{"compound": "BaAuBiSe3", "space_group": "P21/m", "system": "(001) surface, 9.1 Å film", "method": "DFT-HSE06", "valence band maximum below the vacuum level [eV]": 5.61}
{"compound": "SnCdCl6", "space_group": "No. 148", "system": "(10-10)-oriented surface, 9.0 Å thick film", "method": "DFT-HSE06", "valence band maximum below the vacuum level [eV]": 8.42}
{"compound": "BaC2", "space_group": "No. 15", "system": "(010)-oriented surface, 9.4 Å thick film", "method": "HSEsol", "valence band maximum below the vacuum level [eV]": 4.84}
{"compound": "AgLaCaTe3", "space_group": "No. 11", "system": "(110)-oriented surface, 7.7 Å thick film", "method": "DFT-HSE06", "valence band maximum below the vacuum level [eV]": 4.82}
{"compound": "Bi3Au3Ba", "space_group": "No. 176", "system": "(0001)-oriented surface, 7.2 Å thick film", "method": "DFT-PBEsol", "valence band maximum below the vacuum level [eV]": 3.86}
{"compound": "AlCoCl6", "system": "ultrathin sheet", "method": "DFT-HSE06", "valence band maximum below the vacuum level [eV]": 8.56}
{"compound": "ordered HfS0.2Se1.6Te0.2", "space_group": "No. 8", "system": "ultrathin sheet, 1L", "method": "vdW-DF2", "valence band maximum below the vacuum level [eV]": 5.72}
{"compound": "Ba2N2At", "space_group": "No. 15", "system": "(010)-oriented surface, 8.8 Å thick film", "method": "DFT-HSE06", "remark": "doubtful: this k-mesh is coarse for a metal", "valence band maximum below the vacuum level [eV]": 2.55}
{"compound": "CuIrS2", "system": "(11-20) film, about 14 Å thick (on the ordered crystal's own axes), with Rh for the outermost Ir", "method": "HSE12", "valence band maximum below the vacuum level [eV]": 6.04}
{"compound": "Cd2BaCs2Se4", "space_group": "No. 12", "system": "(010)-oriented surface, 8.9 Å thick film", "method": "DFT-r2SCAN", "valence band maximum below the vacuum level [eV]": 4.04}
{"compound": "MoMgF6", "space_group": "No. 12", "system": "ultrathin sheet, 1L", "method": "r2SCAN+D3(BJ)-ATM", "valence band maximum below the vacuum level [eV]": 6.58}
{"compound": "Al2Se3", "space_group": "No. 44", "system": "(110)-oriented surface, 14.5 Å thick film", "method": "BLYP", "valence band maximum below the vacuum level [eV]": 5.96}
{"compound": "AcFI2", "system": "iodine-site bromine (BrI) in a sheet, substitution level 1/18", "method": "DFT-PBEsol", "valence band maximum below the vacuum level [eV]": 6.64}
{"compound": "Zn2HfO4", "space_group": "Pbam", "system": "(010) surface, 4.8 Å film", "method": "DFT-r2SCAN", "valence band maximum below the vacuum level [eV]": 6.09}
{"compound": "SnZnCu2SeTe3", "space_group": "No. 8", "system": "(010)-oriented surface, 4.2 Å thick film", "method": "DFT-HSE06", "valence band maximum below the vacuum level [eV]": 5.84}
{"compound": "GeTe", "space_group": "P4/m", "system": "(100) surface, 11.1 Å film", "method": "vdW-DF3-opt2", "valence band maximum below the vacuum level [eV]": 4.70}